{"compound": "amorphous In-Zn oxide (In:Zn = 5:1)", "system": "O atom (of those within 4 Å) whose 1s level changes most at an O vacancy holding one H (charge -1; with two electrons trapped on metals)", "method": "HSE06 ΔSCF on r2SCAN geometries", "remark": "not checked against measurements; a learned potential made the glass; most sites may ionize in a larger cell; some sites aren't minima in HSE06; most sites are probably less stable than at charge +1", "dispersion (1 s.d.) of oxygen 1s core-level shifts among 13 sites [eV]": 0.33}